zinc-blende GaP, Si_Ga–O_P center, minimum-energy configuration at every charge state by r2SCAN (remark: not checked against measurements) => relaxation volume of the defect with charge 0 -16.8 Å3, (dE_f/dε_∥)_min over orientations, (001) biaxial strain, tension positive, q = 0 17 meV/%, largest (most positive or least negative) strain derivative of the formation energy among defect orientations, (001) biaxial tension, q = 0 284 meV/%, dE_f/dε for uniaxial stress ∥ [110] (ε > 0 in tension, q = 0, min. over orientations) -12 meV/%, dE_f/dε for uniaxial stress ∥ [110] (ε > 0 in tension, q = 0, max. over orientations) 161 meV/%
an isolated pair of neutral Ni and Ag atoms, lowest electronic state found, relative to the separate atoms by scalar-relativistic ωB97M-V (remark: not checked against measurements) => E_int at R = 0.7 Å 589.5 eV, E_int at R = 0.8 Å 349.2 eV, E_int at R = 0.9 Å 216.6 eV, E_int at R = 1 Å 137.2 eV, E_int at R = 1.1 Å 87.40 eV, E_int at R = 1.2 Å 55.71 eV
the reaction RhCl3* + Si* → RhCl2* + SiCl* on Rh(111) by RPBE//rev-vdW-DF2 (remark: this method puts whole depositions too far uphill) => reaction energy with each species adsorbed separately -0.75 eV
amorphous In-Zn oxide (In:Zn = 1:3), Zn atom (bonded to 4 O; 3.06 Å from the defect) at an O vacancy (charge +2; the missing O was bonded to 1 In and 3 Zn; nearest metals In at 2.1 Å, Zn at 2.3 Å, Zn at 2.7 Å, Zn at 3.1 Å and Zn at 3.2 Å) by HSE06 on r²SCAN geometries (remark: such values missed their lab check; a learned potential made the glass) => zinc-67 quadrupolar coupling C_Q 15.8 MHz
the gas-phase dissociative electron attachment e⁻ + OsF3 → OsF2 + F⁻ by ωB97M-V//ωB97X-D3(BJ) (remark: not checked against measurements) => thermochemical threshold E_th(0 K) 0.46 eV
a-HfO2 slab with 6.7 surface OH per nm², reaction O-H* + Hf(NMe2)4 → O-Hf(NMe2)3* + HNMe2 (Hf(NMe2)4 = tetrakis(dimethylamido)hafnium) at a full inhibitor layer of methanesulfonic acid (bound by MeSO3H + OH* → CH3SO3* + H2O; 4.2 per nm²), less one molecule per cell,, 10 Pa gas pressure, 1.19 nm² cell by transition-state theory on ωB97M-V//r²SCAN+rVV10 (remark: not checked against measurements; an unconfirmed saddle; one patch of a glass that a learned potential made; the reference layer relaxed to a lower form; the separated products may be too high; with estimated vibrations) => log10 of net reaction events per site per second at 150 °C, disregarding competing reactions 0.3, log10 of net reaction events per site per second at 250 °C, disregarding competing reactions -1.2, log10 of net reaction events per site per second at 350 °C, disregarding competing reactions -2.2
surface step HCOOH* + Cl* → HCOO* + HCl* on the (111) face of molybdenum by rev-vdW-DF2 (remark: this method missed its lab check; freeing the products takes more than this barrier; no saddle, and the path may rise further; a reactant or product has no intact minimum) => maximum energy along the proposed reaction path, relative to the separately adsorbed reactants 1.11 eV
gas-phase dissociation GaBr3(OMe2) → GaBr3 + Me2O by ωB97M-V//ωB97X-D3(BJ) (remark: not checked against measurements) => bond cleavage energy at 0 K 0.99 eV
thermal-mode ALD Ir on Ir(211) (precursor: Ir(CH2CHCH2)3, co-reactant: O2), doses: 10 Pa for 2 s then 100 Pa for 10 s, with 5 s purges by a mean-field microkinetic model on r²SCAN+rVV10//rev-vdW-DF2 (worse than guessing on published processes) (remark: this model missed its lab check; every site acts as a step edge in the model; the precursor already loosens a ligand as it lands; the model has no sink for the precursor's carbon, so any that stays limits growth; unlimited, CVD-like growth from an endless supply of gas, with solid C favoured) => net Ir growth per cycle at 100 °C 1.3 atoms/nm², net Ir growth per cycle at 400 °C 33 atoms/nm²
gas-phase dissociative electron attachment e⁻ + SiHMe2 → SiHMe⁻ + CH3 by r²SCAN-D4//ωB97X-D3(BJ) (remark: not checked against measurements) => thermochemical threshold E_th(0 K) 1.91 eV
SiClCH3(ads) → CH3(ads) + SiCl(ads) on Co(0001) by optB88-vdW//rev-vdW-DF2 (remark: not checked against measurements) => reaction energy with each species adsorbed separately 0.19 eV
tetragonal (P42/nmc) Hf0.5Zr0.5O2 with Al on 6.25% of the cation sites and Ta on 6.25% of the cation sites, clamped to the polar phase's (001) plane at +2% biaxial strain, in its own lowest orientation, one quasi-random Hf14Zr14Al2Ta2O64 cell by PBEsol (remark: the same calculation in r2SCAN+rVV10 missed its lab check; the tetragonal cell is distorted, and is tetragonal only on average) => mean static relative permittivity at constant strain 25.9, clamped static out-of-plane κ for a fourfold axis lying in the film plane 30.2, lowest eigenvalue of the clamped static dielectric tensor 18.1, intermediate principal static dielectric constant (strain-clamped) 26.9, largest principal static dielectric constant at fixed strain 32.8
a-SiO2 slab with 4.1 surface OH per nm², reaction AlMe3 → AlC2H6* + CH3* (AlMe3 = trimethylaluminium), 10 Pa gas pressure, 1.45 nm² cell by transition-state theory on r²SCAN+rVV10 (remark: this method missed its lab check on sticking probabilities; one patch of a glass that a learned potential made; the slab has a lower form; with estimated vibrations) => log10(ν / s⁻¹) of the reaction out of the adsorbed state at 250 °C 12.9, log10 of the rate constant from the adsorbed state in s⁻¹ at 250 °C -12.7
amorphous ZrO2 layer between (001)-oriented TiN electrodes with an additional 5.2 oxygen atoms per square nanometre, Zr atom (bonded to 6 O at 1.91 to 2.21 Å; 3.2 Å into the amorphous ZrO2 from the electrode's outer plane) in a stack by r²SCAN ΔSCF (remark: atoms' shifts narrowly missed their lab check; one small model of the interface; the oxide's binding energies are probably too high) => Zr 3d binding-energy shift from gaseous ZrF4 (Fermi-level reference for the solid, vacuum-level reference for the gas) -9.62 eV
underdense amorphous InGaZnO4 of density 5.24 g/cm³, O atom (bonded to 2 In and 1 Zn; 2.69 Å from the defect) at interstitial H (charge -1; as a hydroxyl; nearest metals Zn at 2.4 Å, In at 2.7 Å, Zn at 2.8 Å, In at 2.9 Å and In at 2.9 Å) by r2SCAN (remark: not checked against measurements; a learned potential made the glass; it may ionize in a larger cell; metals trap two of the electrons, and in HSE06 such forms are almost never as stable as charge +1; without the cell's charged background, about 0.2 eV higher per unit of positive charge; with the core hole its sign may differ) => O 1s BE shift (initial state only) vs. mean O BE of the defect-free film -0.64 eV, initial-state O 1s core-level binding energy shift relative to the same atom in the defect-free structure -0.02 eV
thermal Ru ALD on Ru(0001) using (ethylbenzene)(1,3-butadiene)Ru(0) and (CH3)2NNH2, doses: 10 Pa for 2 s then 100 Pa for 10 s, with 5 s purges, PhEt: ethylbenzene by a mean-field microkinetic model on optB88-vdW//rev-vdW-DF2 (worse than guessing on published processes) (remark: this model missed its lab check; the precursor already loosens a ligand as it lands; the model has no sink for the precursor's carbon, so any that stays limits growth; no growth of Ru, with solid C favoured; that may be false, as this functional puts deposition too far uphill) => net Ru growth per cycle at 100 °C 0.00 atoms/nm², net Ru growth per cycle at 200 °C 0.00 atoms/nm²
Ge–H bond-breaking reaction between HF and the Ge(GeH3)2F–H cluster model of Ge in water, explicit solvation by 3 further H2O, 1 mol dm⁻³ etchant, by an associative mechanism by LC-ωPBE-D3(BJ)/SMD//B3LYP-D4 (remark: this method missed its lab check; ωB97M-V's barriers for Ge and SiGe are far above those from measured etch rates) => overall free-energy barrier ΔG‡ (25 °C, largest climb from the reactants or any earlier minimum) 126.6 kJ mol⁻¹, log10 of the reaction rate per bond in 1/s from the Eyring equation at 25 °C with 1 M etchant -9.4
β-phase Ga2O3 (C2/m) at a doping level of 1.6×10²¹ cm⁻³ (Ge substituting for 4.17% of the Ga atoms), ordered array of neutral impurities, 4 nearest-neighbor O, pure host's r2SCAN lattice, local symmetry C_s, spin-orbit coupling neglected by TASK on r²SCAN geometries (remark: the same calculation in HSE06 missed its lab check; another form is close in energy, and other methods may prefer it) => Fermi energy referenced to the VBM 5.137 eV, shift of the absorption edge to higher energy 1.094 eV, electron conductivity effective mass 0.496 m₀, plasma energy E_p without background dielectric screening 2.10 eV
diamond-cubic Ge, Ag_i defect by r²SCAN with HSE06 band edges (remark: a lower state may be missing; this method missed its lab check) => q_max (stable charge states) 1 e, lowest value of q among the stable charge states 0.00 e
Fe on Mo's site beside an adatom of H in free-standing monolayer 2H-MoS2 by HSE06 (remark: such values missed their lab check) => (+1/+2) level relative to the valence band maximum -0.41 eV, (+1/+2) level's depth below the conduction band minimum 2.63 eV, vacuum-aligned ε(+2/+1) -6.79 eV, (0/+1) level relative to the valence band maximum 0.40 eV, (0/+1) level's depth below the conduction band minimum 1.82 eV, vacuum-aligned ε(+1/0) -5.97 eV
amorphous In-Ga-Zn oxide (In:Ga:Zn = 2:1:1), O atom (bonded to 2 In, 1 Ga and 1 Zn; 3.84 Å from the defect) at an O vacancy (charge +2; the missing O was bonded to 4 In; nearest metals In at 2.1 Å, In at 2.5 Å, In at 2.6 Å, In at 2.7 Å and Zn at 3.6 Å) by LAK on r²SCAN geometries (remark: such values missed their lab check; a learned potential made the glass) => C_Q (e²qQ/h) of ¹⁷O 2.28 MHz
LaNi4B [No. 191], DFT-r2SCAN optimised crystal structure by HSE06 + Boltzmann transport with a constant mean free path (remark: not checked against measurements) => transverse orbital magnetoresistance Δρ/ρ at Bλ = 100 T nm (averaged over three axes) 2.4 %, transverse orbital magnetoresistance Δρ/ρ at Bλ = 1000 T nm (averaged over three axes) 52 %, orbital Δρ/ρ (B ∥ I, three-axis average, Bℓ = 100 T nm) 1.3 %, orbital Δρ/ρ (B ∥ I, three-axis average, Bℓ = 1000 T nm) 30 %
a-Al2O3 slab with 7.2 surface OH per nm², reaction [C6H5S]* + MoCl5 → Cl* + [C6H5S]MoCl4 at a full inhibitor layer of benzenethiol (bound by PhSH + OH* → C6H5S* + H2O; 2.7 per nm²), 10 Pa gas pressure, 1.11 nm² cell by transition-state theory on optB88-vdW//r²SCAN+rVV10 (remark: not checked against measurements; a higher saddle may lie on the way; a lower path may exist; from a constrained structure, not a true saddle; in the adsorbed product the ligand only bridges to the surface; one patch of a glass that a learned potential made; the slab has a lower form; the top may be a constrained point on the way into the layer; with estimated vibrations) => log10 of net reaction events per site per second at 250 °C, disregarding competing reactions 4.0, log10 of net reaction events per site per second at 400 °C, disregarding competing reactions 3.9, log10 of net reaction events per site per second at 550 °C, disregarding competing reactions 3.3
step c-[CH(CH2CH3)CH2CH2CH2CH2](ad) → c-[C(CH2CH3)CH2CH2CH2CH2](ad) + H(ad) on the Si-terminated (011) facet of IrSi (b < a < c) by harmonic transition-state theory on RPBE//rev-vdW-DF2 => common logarithm of the rate constant of the back reaction in s⁻¹ per site, at 300 °C and unit coverages 0.1, log10 of the reactive sticking coefficient at 300 °C -20.8